First-principles data

A Fe(Ga) center (site 2 of 3) in In2Ga3PAs4 in Cm (1 in every 9 substituted) was studied in WC (remark: doubtful: it includes the strain energy of another functional's geometry), where its substitution energy equals 1.8 eV.

Within r2SCAN, a Sn(Ti) center (next to 6 N) in Ti3CN2 in P-3m1 (1 in every 12 substituted) is found to have a substitution energy of 6.9 eV.

Within LDA, an Al(Sn) center in Au5Sn in R32 (1 in every 4 substituted) (remark: doubtful: it includes the strain energy of another functional's geometry) is found to have a substitution energy of -0.6 eV.

A Cu(Co) center in cobalt monoselenide (CoSe) in P-3m1 (1 in every 18 substituted) was studied in MACE-MPA-0 (machine-learned potential), where its substitution energy equals 0.1 eV.

S substituting for I in Sr2H3I in P-3m1 (1 in 4) was studied in RPBE (remark: doubtful: it includes the strain energy of another functional's geometry), where its substitution energy equals 1.0 eV.

P substituting for C in Ti5C2N3 in C2/m (1 in 6) was studied in PBEsol (remark: doubtful: it includes the strain energy of another functional's geometry), where its substitution energy equals 1.7 eV.

Within PBE, Sc substituting for Nb in a sheet of NbWS4 (1 in 6) (remark: doubtful: it includes the strain energy of another functional's geometry) is found to have a substitution energy of 0.3 eV.

Within PBEsol, Na substituting for Ca in CaLi2 in I41/amd (1 in 8) is found to have a substitution energy of 0.2 eV.